Simulation summary

Task: estimate the r2SCAN result for SrPtAg [P21/c].
Answer: plasma frequency ωp 2.79 eV, rms electron group velocity at EF 5.25 ×10⁵ m/s, figure of merit ρ0λ 36.5 ×10⁻¹⁶ Ω m², minimum unscreened plasma frequency 2.40 eV, maximum plasma frequency 3.19 eV and product of bulk resistivity and mean free path (ρ0λ) along the optimal axis 27.1 ×10⁻¹⁶ Ω m²

Q: What does r2SCAN give for tetragonal Ag2Zn3 [I4/mmm]?
A: The plasma frequency ωp is 8.69 eV, the rms electron group velocity at EF is 14.5 ×10⁵ m/s, the figure of merit ρ0λ is 9.70 ×10⁻¹⁶ Ω m², the minimum unscreened plasma frequency is 8.69 eV, the maximum plasma frequency is 8.70 eV and the product of bulk resistivity and mean free path (ρ0λ) along the optimal axis is 9.43 ×10⁻¹⁶ Ω m².

Task: estimate the r2SCAN+U shifted to the HSE06 gap result for tetragonal Ce2Th3O9 [I-4m2].
Answer: calculated onset energy in excess of the band gap Eg 0.03 eV, direct-transition absorption onset at α = 10 × 10⁴ cm⁻¹ 2.37 eV, 589 nm absorption coefficient due to k-conserving transitions 2.7 per μm and maximum theoretical PV efficiency for a 0.5-micrometer-thick absorber (direct absorption only) 17.0 %

Q: What does r2SCAN+rVV10 give for triclinic C24H32CdN4O14S2 [P-1]?
A: The electron effective mass at 19° from [1−10] is 9.4 m_0 and the electron effective mass at 6° from [110] is 28 m_0.

Task: estimate the r2SCAN+rVV10 result for tetragonal NaGa4I5 [I4/m].
Answer: calculated energy gap 1.89 eV

Q: What does r2SCAN+rVV10 give for orthorhombic YbYSe3 [Cmcm]?
A: The density of electronic states at εF is 0.36 per eV per atom.

Task: estimate the r2SCAN result for Pd2GeSi [P21/m].
Answer: heat of formation -0.46 eV per atom

Task: estimate the r2SCAN+rVV10 result for the 119Sn nuclear gamma resonance (NGR) spectrum of monoclinic MgSn2Br6 [C2/m].
Answer: Sn isomer shift relative to CaSnO3 or SnO2 3.96 mm/s, Sn quadrupole splitting 0.48 mm/s, electric field gradient Vzz at Sn -5.21 ×10²¹ V/m² and EFG asymmetry parameter η at the Sn site 0.81

Q: What does r2SCAN give for AgP2 [C2/m]?
A: The reflectance at a wavelength of 450 nm is 49 %, the reflectance at a wavelength of 550 nm is 48 %, the reflectance at a wavelength of 633 nm is 47 % and the reflectance at a wavelength of 650 nm is 47 %.

Q: What does r2SCAN give for orthorhombic OsGa2 [Fddd]?
A: The C44 is 75.0 GPa, the C55 is 132 GPa and the C66 is 115 GPa.

Task: estimate the r2SCAN result for rhombohedral silver orthoarsenate [R3c].
Answer: electron DOS effective mass 0.44 m_0, effective density of states for electrons at room temperature 7.3e+18 cm^-3, energy separation to the next conduction band 4.01 eV, effective mass of a hole (m*h) 2.4 m_0, hole DOS effective mass 5.6 m_0 and effective density of states for holes at room temperature 3.4e+20 cm^-3

Q: What does r2SCAN give for triclinic Ni3RuPt [P-1]?
A: The density of electronic states at εF is 1.22 per eV per atom.